compound & symmetry & case & functional & remark & result \\
\hline
Pt(CO)2(PH3)⁻ formation from gaseous Pt(CO)3(PH3) by electron-induced dipolar dissociation with loss of CO⁺ & - & - & ωB97M-V//ωB97X-D3(BJ) & not checked against measurements & thermochemical onset at 0 K 14.26 eV \\
zinc–gallium neutral-atom pair in isolation & - & lowest electronic state found, spin-unrestricted & scalar-relativistic r²SCAN & - & ⟨S**2⟩ at r = 0.6 Å 0.75; ⟨S**2⟩ at r = 0.7 Å 0.76; ⟨S**2⟩ at r = 0.8 Å 0.76; ⟨S**2⟩ at r = 0.9 Å 3.75; ⟨S**2⟩ at r = 1 Å 3.75; ⟨S**2⟩ at r = 1.1 Å 3.76 \\
β-Si3N4(10-10) with 4.5 NH2 and 4.5 NH per nm² & - & band of the Si-N stretch of NH2 bonded to Si (mixed with the motion of the slab's own bonds; 3 modes per cell), 1.3 nm² cell & r²SCAN+rVV10 & - & mean bond distance of the stretching bonds 1.729 Å; axial component of the bond's Cartesian interatomic force constant 19.8 eV/Å²; assigned motion's contribution to the vibrational band 52 % \\
amorphous In-Ga-Zn-O (In:Ga:Zn = 3:1:2) & - & O atom (neighbours Zn at 1.79 Å (which has 3 O), In at 2.06 Å (5 O), In at 2.06 Å (5 O); 3.19 Å from the defect) at an O vacancy (charge +2; the missing O was bonded to 2 In, 1 Ga and 1 Zn; nearest metals In at 2.1 Å, In at 2.3 Å, Ga at 2.4 Å, Zn at 2.9 Å and Ga at 3.3 Å), 1 eV broadening, energy scale calibrated to ZnO's measured peak & r²SCAN with half a core hole & not checked against measurements; a learned potential made the glass; includes a lasting rearrangement of the glass & O K-edge XAS peak cross-section (1st of 3 peaks) 0.98 Mb; maximum cross-section σ_max of O K-edge absorption peak 2 of 3 0.99 Mb; O K-edge absorption cross section at the 3rd of 3 peaks 0.87 Mb \\
Al & Fm-3m & - & DFT-PBEsol & not checked against measurements & ρλ at constant λ 5.04 ×10⁻¹⁶ Ω m² \\
clean (0001) surface of ruthenium & - & C atom (bonded to H, 2 C and Mo; one of 5 alike) of intact adsorbed Mo(C6H6)2, coverage 0.99 per nm² & PBEsol ΔSCF on r²SCAN+rVV10 geometries & its lab check passed, but had no case like this; partly dissociated, with a bond stretched by over 18%; at best metastable, as a reacted form is lower & binding energy of the C 1s photoemission line (zero at the Fermi level, calibrated using one measured line) 284.66 eV \\
gas-phase dissociation InCl2(OSiMe3) → InCl2 + OSiMe3 & - & - & ωB97M-V//ωB97X-D3(BJ) & not checked against measurements & energy required to break the bond at T = 0 K 3.70 eV \\
an adlayer of N(CH3)2 on Al-terminated RuAl(100) & - & 1.07 nm² cell & rev-vdW-DF2 & not checked against measurements & adsorbate formation energy, averaged over all adsorbates at 0.9/nm², with respect to CH4(g), NH3(g) and H2(g) 0.83 eV; adsorbate formation energy, averaged over all adsorbates at 1.9/nm², with respect to CH4(g), NH3(g) and H2(g) 0.81 eV; adsorbate formation energy, averaged over all adsorbates at 2.8/nm², with respect to CH4(g), NH3(g) and H2(g) 0.79 eV; adsorbate formation energy, averaged over all adsorbates at 3.7/nm², with respect to CH4(g), NH3(g) and H2(g) 0.88 eV; adsorbate formation energy, averaged over all adsorbates at 4.7/nm², with respect to CH4(g), NH3(g) and H2(g) 0.93 eV; adsorbate formation energy, averaged over all adsorbates at 5.6/nm², with respect to CH4(g), NH3(g) and H2(g) 1.26 eV \\